Simulation summary

Crystal  Space group  System  Method  Closest chlorine–aluminum distance, charge state +1 [Å]  Closest chlorine–aluminum distance, charge state -1 [Å]
GaAlSb2  P-4m2  interstitial Cl, an ordered alloy  HSE  2.23  2.40